(101) surface of α-cristobalite SiO2 with 4.9 Q³ silanols/nm², band of the O-H stretch of weakly hydrogen-bonded OH bonded to Si (the higher in wavenumber of 2 such; 3 modes per cell) at the reacting site before the step O-H* + HfCp2Cl2 → O-Hf(C5H5)2Cl* + HCl, 1.6 nm² cell | r2SCAN+rVV10 (remark: such values missed their lab check in r2SCAN+rVV10) | harmonic band position averaged over modes with intensities as weights: 3773 cm^-1 | harmonic freq. (deuterated, H → D): 2747 cm^-1